Calculated properties

Ba4 La1 O4(112) (I4/m, no. 87) was studied in DFT-r2SCAN, where its work function Φ equals 2.05 eV.
Within r²SCAN+rVV10, Sb2 Sn1(310) (Cmmm, no. 65) is found to have a work function Φ of 4.24 eV.